{"formula": "N_O with added H near the a-SiO2/a-InGaZnO4 interface", "case": "a-InGaZnO4 side of interface 1, d = 3.0 Å", "xc": "HSE", "remark": "one site in one model; one charge is only metastable; the glass itself may hold the carrier; the passivant doesn't stay bonded at the defect; includes a wider rearrangement of the stack; an unsure charge correction; its depth differs with its charge; this method missed its lab check", "(+5/+4) charge transition level above the a-InGaZnO4 VBM [eV]": 3.05, "(+4/+3) charge transition level above the a-InGaZnO4 VBM [eV]": 3.03}